Compound & Symmetry & Case & Method & Remark & Result \\
\hline
Ba-Mg-Ag compound Ba$_3$MgAg$_2$ & #123 & neutral Ag vacancy, 24-atom cell & r²SCAN & - & average outward relaxation of the first-neighbor shell around the defect 0.043 Å; displacement d$_{max}$ of the most displaced host atom 0.052 Å \\
Ni$_3$GeSi$_2$ & #11 & neutral antisite Ge on the Ni sublattice (next to 1 Ge, 4 Ni and 5 Si), 24-atom cell & r²SCAN & - & average outward relaxation of the first-neighbor shell around the defect 0.066 Å; displacement d$_{max}$ of the most displaced host atom 0.194 Å \\
MgGa12 & Im-3 & neutral Mg vacancy, 52-atom cell & GGA-PBEsol & doubtful: the cell's symmetry or starting geometry may have kept it from a lower structure & average outward relaxation of the first-neighbor shell around the defect -0.157 Å; displacement d$_{max}$ of the most displaced host atom 0.160 Å \\
HfZr12Al3 & P4/mmm & neutral Al vacancy (site 2 of 2), 32-atom cell & r²SCAN & - & average outward relaxation of the first-neighbor shell around the defect 0.008 Å; displacement d$_{max}$ of the most displaced host atom 0.040 Å \\
potassium polonide & #225 & neutral K vacancy, 24-atom cell & r²SCAN & - & average outward relaxation of the first-neighbor shell around the defect 0.104 Å; displacement d$_{max}$ of the most displaced host atom 0.122 Å \\
Ti$_5$NbC$_2$N$_4$ & #156 & neutral Ti vacancy (site 4 of 5), 48-atom cell & r²SCAN & - & average outward relaxation of the first-neighbor shell around the defect 0.084 Å \\
indium gallium aluminum arsenide (In$_4$GaAl$_2$As$_7$) & #1 & neutral Al vacancy (site 1 of 2), 28-atom cell & GGA-PBEsol & - & average outward relaxation of the first-neighbor shell around the defect -0.309 Å; displacement d$_{max}$ of the most displaced host atom 0.457 Å \\
Pt6AgIn & P4/mmm & neutral In vacancy, 32-atom cell & r²SCAN & - & average outward relaxation of the first-neighbor shell around the defect -0.071 Å; displacement d$_{max}$ of the most displaced host atom 0.085 Å \\
Ti-Nb-Zn-Sn compound TiNbZnSn & #47 & neutral antisite Sn on the Zn sublattice, 32-atom cell & r²SCAN & - & average outward relaxation of the first-neighbor shell around the defect 0.047 Å; displacement d$_{max}$ of the most displaced host atom 0.109 Å \\
scandium iron aluminum silicide (Sc$_2$FeAl$_4$Si$_2$) & #139 & neutral Al vacancy, 36-atom cell & r²SCAN & - & average outward relaxation of the first-neighbor shell around the defect -0.032 Å; displacement d$_{max}$ of the most displaced host atom 0.062 Å \\
Cs$_2$Sr$_2$AsSb & #99 & neutral Cs vacancy (14-fold site), 24-atom cell & r²SCAN & - & average outward relaxation of the first-neighbor shell around the defect -0.088 Å; displacement d$_{max}$ of the most displaced host atom 0.363 Å \\
Ta-Nb-Co compound Ta$_3$NbCo$_{12}$ & #187 & neutral antisite Co on the Ta sublattice (site 2 of 2), 48-atom cell & GGA-PBEsol & - & average outward relaxation of the first-neighbor shell around the defect -0.073 Å; displacement d$_{max}$ of the most displaced host atom 0.095 Å \\
BaAl2Si2 & I4/mmm & neutral Al vacancy, 25-atom cell & GGA-PBEsol & - & average outward relaxation of the first-neighbor shell around the defect 0.046 Å; displacement d$_{max}$ of the most displaced host atom 0.084 Å \\
Ti$_2$Sn$_2$SSe$_7$ & #156 & neutral Sn vacancy (site 1 of 2), 36-atom cell & r2SCAN+D3(BJ) & - & average outward relaxation of the first-neighbor shell around the defect -0.045 Å; displacement d$_{max}$ of the most displaced host atom 0.191 Å \\
Rh-Co compound Rh$_7$Co & #225 & neutral antisite Co on the Rh sublattice (next to 2 Co and 10 Rh), 32-atom cell & r²SCAN & not the ground state & average outward relaxation of the first-neighbor shell around the defect -0.018 Å; displacement d$_{max}$ of the most displaced host atom 0.042 Å \\
Pb$_4$SSe$_3$ & #11 & neutral Se vacancy (site 3 of 3), 32-atom cell & HSE06 & - & average outward relaxation of the first-neighbor shell around the defect -0.129 Å; displacement d$_{max}$ of the most displaced host atom 0.379 Å \\
NbWSi$_3$C$_5$ & #156 & neutral C vacancy (site 3 of 5), 40-atom cell & r²SCAN & - & average outward relaxation of the first-neighbor shell around the defect 0.103 Å; displacement d$_{max}$ of the most displaced host atom 0.124 Å \\
BaAg$_2$GeSeTe$_3$ & #1 & neutral Ag vacancy (site 1 of 2), 32-atom cell & GGA-PBEsol & - & average outward relaxation of the first-neighbor shell around the defect -0.365 Å; displacement d$_{max}$ of the most displaced host atom 1.250 Å \\
Cd$_8$S$_6$SeTe & #160 & neutral Cd vacancy (site 5 of 8), 48-atom cell & r²SCAN & - & average outward relaxation of the first-neighbor shell around the defect -0.041 Å; displacement d$_{max}$ of the most displaced host atom 0.149 Å \\
Ru4Zn2SnGe & P4/mmm & neutral Ge-on-Zn antisite (8-fold site), 32-atom cell & r²SCAN & - & average outward relaxation of the first-neighbor shell around the defect -0.046 Å; displacement d$_{max}$ of the most displaced host atom 0.052 Å \\
Mg-Rh-Zn compound Mg$_3$RhZn$_8$ & #8 & neutral Zn vacancy (site 3 of 4), 36-atom cell & r²SCAN & doubtful: a label or description may not fit the structure that was computed & average outward relaxation of the first-neighbor shell around the defect -0.190 Å; displacement d$_{max}$ of the most displaced host atom 2.143 Å \\
Sc-Pd-Ag compound ScPd$_2$Ag & #123 & neutral Sc vacancy, 32-atom cell & r²SCAN & - & average outward relaxation of the first-neighbor shell around the defect -0.019 Å; displacement d$_{max}$ of the most displaced host atom 0.083 Å \\
Ga2Ti2O7 & P21/c & neutral O vacancy (site 1 of 4), 44-atom cell & GGA-PBEsol & - & average outward relaxation of the first-neighbor shell around the defect -0.250 Å; displacement d$_{max}$ of the most displaced host atom 0.322 Å \\
Pt$_3$TeS$_2$Se$_3$ & #8 & neutral antisite S on the Se sublattice (site 3 of 3), 27-atom cell & r2SCAN+D3(BJ) & - & average outward relaxation of the first-neighbor shell around the defect -0.024 Å; displacement d$_{max}$ of the most displaced host atom 0.034 Å \\
strontium gold silicide (SrAuSi) & #156 & neutral Si vacancy, 54-atom cell & r²SCAN & - & average outward relaxation of the first-neighbor shell around the defect 0.306 Å; displacement d$_{max}$ of the most displaced host atom 0.306 Å \\
sodium thallium bromide (NaTl$_3$Br$_4$) & #65 & neutral Tl vacancy (site 1 of 2), 32-atom cell & r²SCAN & - & average outward relaxation of the first-neighbor shell around the defect 0.112 Å; displacement d$_{max}$ of the most displaced host atom 0.121 Å \\
Cu$_2$MnSbS$_4$ & #121 & neutral Sb vacancy, 32-atom cell & r²SCAN & - & average outward relaxation of the first-neighbor shell around the defect -0.029 Å; displacement d$_{max}$ of the most displaced host atom 0.137 Å \\
Pb8S5SeTe2 & P2/m & neutral S vacancy (site 3 of 3), 32-atom cell & r²SCAN & - & average outward relaxation of the first-neighbor shell around the defect -0.083 Å; displacement d$_{max}$ of the most displaced host atom 0.468 Å \\
TlCuSe & P4/nmm & neutral Se vacancy, 24-atom cell & r2SCAN+rVV10 & - & average outward relaxation of the first-neighbor shell around the defect -0.298 Å; displacement d$_{max}$ of the most displaced host atom 0.416 Å \\
gallium aluminum antimonide (Ga$_5$Al$_2$Sb$_7$) & #1 & neutral Sb vacancy (site 3 of 4), 28-atom cell & GGA-PBEsol & - & average outward relaxation of the first-neighbor shell around the defect -0.545 Å; displacement d$_{max}$ of the most displaced host atom 0.820 Å \\
CaCoS$_2$O$_8$ & #12 & neutral O vacancy (site 2 of 3), 36-atom cell & r²SCAN & - & average outward relaxation of the first-neighbor shell around the defect -0.164 Å; displacement d$_{max}$ of the most displaced host atom 0.297 Å \\
Nb2MoRu & P4/mmm & neutral Mo-on-Ru antisite, 32-atom cell & r²SCAN & - & average outward relaxation of the first-neighbor shell around the defect -0.005 Å; displacement d$_{max}$ of the most displaced host atom 0.020 Å \\